{"formula": "Ir6La4O19", "sg": "I23", "xc": "DFT (r2SCAN)", "mass density [g/cm^3]": 8.98, "decomposition energy ΔE_d (compound minus competing phases) [meV per atom]": 19, "cohesive energy of the solid [eV atom⁻¹]": 5.78, "DOS at E_F [per eV per atom]": 0.19}
{"formula": "In8Tl3AuCs8", "sg": "R-3c", "xc": "DFT (r2SCAN)", "mass density [g/cm^3]": 5.14, "decomposition energy ΔE_d (compound minus competing phases) [meV per atom]": 15, "cohesive energy of the solid [eV atom⁻¹]": 2.00}